DFT results

When Ir_i in 4H-CSi (4H polytype, charge 0, spin 1/2, about C1 symmetry, nucleus: C with 4 Si at 1.88 to 1.90 Å, 3.01 Å from the atom with the most spin) is calculated with DD-PBE0 on HSE06 geometries, the ¹³C isotropic hyperfine parameter a_iso is 22.2 MHz, the b(¹³C) (where A∥ = a + 2b) is 2.64 MHz and the integrated spin magnetization in the atom's Voronoi volume is 0.028 electrons.